First-principles data

Crystal  Space group  System  Functional  Remark  Result
anatase TiO2  I41/amd, no. 141  manganese-for-titanium substitution (Mn_Ti), lowest-energy configuration for each charge state  HSE06 hybrid DFT  not checked against measurements  transition level above valence band (0/-1) 2.38 eV; pressure coefficient of the transition level's height above the valence band (0/-1) 34 meV/GPa; pressure coefficient of the transition level's depth below the conduction band (0/-1) -35 meV/GPa
substrate-free HfO2 film with a thickness of 6 cation layers, cut parallel to the (001) plane of the polar Pca21 crystal  -  c as the polar axis, each termination takes up 2 NH3 per cell of area 26 Å², terminations named for their as-cleaved polarity  HSE06 on r2SCAN+rVV10 geometries  not checked against measurements; the film left that phase as it relaxed, and what it became depends on the search  excess energy per surface area (mean of both faces, relative to the crystal and free NH3 at 0 K) 0.573 J/m²; energy relative to the bulk monoclinic (P21/c) phase and free NH3 at 0 K 228.7 meV per cation
interstitial Li in amorphous Si2N2O  -  net charge +1, mean of the cells  RPA on r2SCAN's orbitals  not checked against measurements; a learned potential made the glass; may be too low, as a lower state was found; the guest binds to a flaw of the glass in some cells; from 1 of 3 cells  change from r2SCAN in the barrier to migrate 10 Å from its lowest site 0.00 eV
melt-quenched amorphous InGaZnO4 (quench rate 3 K/ps)  -  O atom (bonded to 1 In, 2 Ga and 1 Zn; 3.11 Å from the defect) at an O vacancy (charge 0; the missing O was bonded to 2 In and 1 Ga; nearest metals Ga at 1.5 Å, In at 1.8 Å, In at 2.4 Å, Zn at 3.2 Å and Zn at 3.2 Å)  r2SCAN meta-GGA  such values missed their lab check; a learned potential made the glass  quadrupole coupling C_Q of ¹⁷O 1.37 MHz; field-gradient asymmetry η 0.53
HfCp(NMe2)3 adsorbed on a free monolayer of MoS2, with one top S in 16 missing  -  intact molecule, surface coverage 0.72 nm^-2  r2SCAN+rVV10  the gap nearly closes, so it's sensitive to the cell and method  net Bader charge on the adsorbate 0.05 e; vacuum level shift on adsorption -0.33 eV
amorphous Ga-Zn-O with Ga:Zn = 5:1  -  O vacancy (charge +1; the missing O was bonded to 3 Ga; nearest metals Ga at 1.6 Å, Ga at 2.7 Å, Ga at 2.8 Å, Ga at 3.1 Å and Ga at 3.4 Å)  HSE06 on r2SCAN geometries  not checked against measurements; a learned potential made the glass; this form is never the stable one in HSE06  standard deviation of the whole ESR pattern from In, Ga and H hyperfine splittings 162.5 mT; standard deviation of the whole ESR pattern from In, Ga and H hyperfine splittings (without the nucleus that adds most) 4.0 mT; participation ratio of the spin (as a share of a cell of about 170 atoms) 0.017
tetragonal Al3Hf  I4/mmm, no. 139  off-center O on the Al site, Al sublattice 4d, Strukturbericht D0_22  PBEsol + defect scattering theory  not checked against measurements; another form has nearly the same energy  residual resistivity in the dilute limit (averaged over directions) 42.5 μΩ cm per at.%
(111) surface of iridium with 25% of its fcc hollows occupied by oxygen in a 2×2 superstructure  -  C atom (in C2F3O2; bonded to 3 F and C) of reacted CF3COOH (split into C2F3O2 (on Ir) and H (on O)), surface coverage 0.98 nm⁻²  PBEsol ΔSCF on r2SCAN+rVV10 geometries  its lab check passed, but had no case like this; other products may be lower  core-level C 1s binding energy (from the Fermi level, calibrated to one measured line) 291.62 eV
beta-Si3N4  -  oxygen at an interstitial site (O_i), lowest-energy configuration for each charge state  HSE06 hybrid DFT  not checked against measurements  relaxation volume (charge 0) 2.6 Å³; slope of the formation energy with tensile biaxial strain in the (001) plane (charge 0) -43 meV/%; slope of the formation energy with tensile strain under uniaxial stress along [100] (charge 0, minimum over orientations) -77 meV/%; slope of the formation energy with tensile strain under uniaxial stress along [100] (charge 0, maximum over orientations) 34 meV/%
gaseous BH(NMe2)2⁺  -  doublet, cation of: bis(dimethylamino)borane  ωB97X-D3(BJ)  -  lowest Hirshfeld spin population on one dimethylamido ligand 0.49; highest Hirshfeld spin population on one dimethylamido ligand 0.56
amorphous In-Ga-Zn oxide (In:Ga:Zn = 1:1:2)  -  O atom (bonded to 1 In, 1 Ga and 1 Zn; 1.62 Å from the defect) at interstitial H (charge -1; as a hydroxyl; nearest metals Zn at 2.3 Å, Zn at 2.3 Å, Ga at 2.5 Å, Ga at 2.8 Å and In at 3.0 Å)  LAK on r2SCAN geometries  such values missed their lab check; a learned potential made the glass; metals trap two of the electrons, and in HSE06 such forms are almost never as stable as charge +1  quadrupole coupling C_Q of ¹⁷O 4.34 MHz
cubic Sc2O3  Ia-3  interstitial H, charge +1  r2SCAN meta-GGA  -  Bader charge of Sc (one atom 2.8 Å from the defect's centre) 2.08 e; Bader charge of Sc (one atom 2.9 Å from the defect's centre) 2.07 e; Bader charge of Sc (one atom 3.0 Å from the defect's centre) 2.07 e; Bader charge of O (one atom 3.2 Å from the defect's centre) -1.38 e; Bader charge of O (one atom 3.3 Å from the defect's centre) -1.38 e; Bader charge of O (mean over 2 atoms 3.4 Å from the defect's centre) -1.38 e
clean RuAl(110) slab  -  Cl atom (bonded to B) of intact adsorbed BCl3, surface coverage 1.00 nm⁻²  r2SCAN ΔSCF on r2SCAN+rVV10 geometries  not checked against measurements; at best metastable, as a reacted form is lower; a charge-transfer final state, so the main line may lie higher  core-level Cl 2p3/2 binding-energy shift (relative to Cl bonded to B in gaseous BCl3, after adding the adsorbate-free surface's work function) -1.37 eV; final-state (screening) part of the Cl 2p3/2 shift (relative to Cl bonded to B in gaseous BCl3, after adding the adsorbate-free surface's work function) -2.31 eV
OH-terminated amorphous SiO2 (4.1 OH nm⁻²)  -  band of the C-H stretch of CH bonded to two C and Hf (5 modes per cell) at the reacting site before the step O-H* + O-Hf(C5H5)(NMe2)2* → (O)2Hf(C5H5)(NMe2)* + HNMe2 (earlier: HfCp(NMe2)3 binds at O-H and loses NMe2 as HNMe2), in-plane cell area of 1.5 nm²  rev-vdW-DF2  not checked against measurements; one small patch, and a learned potential made the glass  infrared intensity (per cell, field normal to the surface) 1.4 km/mol
H3PO4 + SiF2(OH)(OSiH3) → SiF2(OH)(OP(O)(OH)2) + SiH3(OH) in water  -  pure water as a continuum only, non-dissociated solutes at 1 mol/L  LC-ωPBE-D3(BJ)/SMD//B3LYP-D4  checked against only a few measurements  Gibbs energy of reaction at 25 °C 23.1 kJ/mol
amorphous In-Ga-Zn oxide (In:Ga:Zn = 3:1:1)  -  O atom (neighbours In at 2.07 Å (which has 4 O), In at 2.13 Å (4 O), In at 2.40 Å (6 O); 2.1 Å from the defect) at an O vacancy (charge +1; the missing O was bonded to 4 In; nearest metals In at 1.9 Å, In at 2.1 Å, In at 2.3 Å, In at 2.8 Å and Zn at 3.8 Å)  r2SCAN meta-GGA  a learned potential made the glass; the structure isn't a minimum in HSE06; this form is never the stable one in HSE06  net s spin on the atom (in its PAW sphere) 0.006 electrons; net p spin on the atom (in its PAW sphere) 0.071 electrons
neutral Ar atom interacting with a neutral Tl atom in vacuum  -  most stable electronic state found, E = 0 for the dissociated atoms  scalar-relativistic MP2  not checked against measurements  interaction energy (0.45 Å apart) 2818.5 eV; interaction energy (0.5 Å apart) 2056.2 eV; interaction energy (0.6 Å apart) 1172.8 eV; interaction energy (0.7 Å apart) 696.5 eV; interaction energy (0.8 Å apart) 422.1 eV; interaction energy (0.9 Å apart) 265.1 eV
bare Mo(110) surface  -  reaction Mo(PhEt)2 → Mo(PhEt)* + PhEt* (Mo(PhEt)2 = bis(ethylbenzene)molybdenum) at a full inhibitor layer of acetylacetone (enol) (bound by Hacac → C5H7O2* + ½ H2; 3.3 per nm²), less one molecule per cell,, A = 1.54 nm² per cell  rev-vdW-DF2//r2SCAN+rVV10  not checked against measurements; a spectator ligand has slipped on or left its metal; other bonds change too  reaction energy (from the separated reactants to the adsorbed products) -0.36 eV
ferroelectric o-phase (Pca21) Hf0.5Zr0.5O2 (001) layer between two grounded Ti-terminated TiN (111) contacts  -  8 cation planes thick, ordered alloy, rock-salt TiN strained to fit the film, abrupt single-domain model, polarization counted from cubic fluorite, with 1 O added for each outermost cation at its top interface, polarized away from the top interface  PBEsol on r2SCAN+rVV10 geometries  not checked against measurements; the film became distorted at an interface  out-of-plane electric field in the film (negative if it opposes the polarization) -5.1 MV/cm
vacancy-compensated Sr-doped Pca2₁ HfO2 (Sr on 6.25% of cation sites, vacancies on 3.12% of O sites) with the dopants filling adjacent cation planes normal to b in turn  -  zero stress, Hf30Sr2O62 supercell, single domain, axis 1 ∥ long axis, axis 3 ∥ P (fluorite reference)  HSE06 hybrid DFT  not checked against measurements  piezoelectric constant e33 -1.53 C/m²; piezoelectric constant e31 -2.51 C/m²; piezoelectric constant e32 -1.63 C/m²; piezoelectric constant e15 -0.69 C/m²; piezoelectric constant e24 0.22 C/m²
gas-phase dissociative electron attachment e⁻ + Mn(MeCp)(CO) → Mn(CO)⁻ + MeCp  -  -  ωB97M-V//ωB97X-D3(BJ)  not checked against measurements; spin-contaminated  thermochemical threshold energy at 0 K 2.58 eV
elementary step WOCl4* + SiH3* → WOCl3* + SiH3Cl* on Si-terminated tetragonal WSi2(112)  -  -  harmonic transition-state theory on RPBE//rev-vdW-DF2  the surface itself rearranges; further bonds break past the saddle  log10 of the backward rate constant in s⁻¹ (300 °C, per site at unit coverages) 2.2
bare W(110) surface  -  reaction Ta(NtBu)(NMe2)3 → Ta(NtBu)(NMe2)2* + NMe2* (Ta(NtBu)(NMe2)3 = (tert-butylimido)tris(dimethylamido)tantalum) at a full inhibitor layer of aniline (bound by aniline → C6H6N* + ½ H2; 2.0 per nm²), less one molecule per cell,, A = 1.48 nm² per cell  r2SCAN+rVV10  not checked against measurements  reaction energy (from the separated reactants to the adsorbed products) -2.36 eV
Al(111) + 3.6 Br nm⁻² (terrace)  -  etch step *AlBr + *Br → AlBr2(g) (the Al is an adatom, and takes Br from the terrace), surface area of 1.10 nm² per cell  r2SCAN+rVV10  not checked against measurements; another form of the site takes a further ligand with no barrier; the open-shell product is less sure; the saddle may be that of another motion  overall barrier (largest rise from any state to a later one, desorption included) 2.32 eV